DFT results

formula & system & method & remark & activation energy (E$_{a}$) relative to the adsorbed reactant state [eV] \\
\hline
the reaction Ru(EtCp)(dmpd)* → Ru(EtCp)* + dmpd* on Ru(0001) precovered with 1.3 dmpd per nm² & 1.59 nm² cell, dmpd: 2,4-dimethylpentadienyl & r2SCAN+rVV10//rev-vdW-DF2 & the same calculation in rev-vdW-DF2 missed its lab check on clean surfaces' barriers; only an estimate, as no saddle converged & 1.07 \\
elementary step NH* → H* + N* on NH/Mo(110) (12.5 NH nm⁻² preadsorbed) & 1.12 nm² surface supercell & r2SCAN+rVV10//rev-vdW-DF2 & the same calculation in rev-vdW-DF2 missed its lab check on clean surfaces' barriers; the layer rearranges into a higher form than its reference, and a lower one may exist & 1.43 \\